| crystal | symmetry | functional | result |
|---|---|---|---|
| CoN2H6Cl2 | C2/m, monoclinic | r²SCAN+U+rVV10 | maximum local spin magnetic moment μ_spin within a sphere 2.58 Bohr magnetons |
| Rh3Cr2 | I4/mmm, tetragonal | DFT-r2SCAN | maximum local spin magnetic moment μ_spin within a sphere 2.74 Bohr magnetons |
| MoVSr2O6 | Cmme, orthorhombic | r²SCAN+U | maximum local spin magnetic moment μ_spin within a sphere 0.97 Bohr magnetons; energy change from the most favourable altermagnetic order to the most favourable competing order -17 meV per magnetic atom |
| PbNa2KF8 | P2/m, monoclinic | DFT-r2SCAN | maximum local spin magnetic moment μ_spin within a sphere 0.48 Bohr magnetons |